Computed values

* aqueous cleavage of the Si-O bond of Si(OSiH3)2(O⁻)-OSiH3 (a cluster model of SiO2 in an alkali) by water (helped by H3PO4), with 3 extra explicit water molecules and 1 M etchant, via an associative route: PBE0-D3(BJ)/SMD//B3LYP-D4 (remark: this method missed its lab check; the change with temperature is unreliable) log10 of the Eyring rate per bond in s⁻¹ (80 °C, 1 mol/L of etchant) 4.3, log10 of the Eyring rate per bond in s⁻¹ (160 °C, 1 mol/L of etchant) 5.6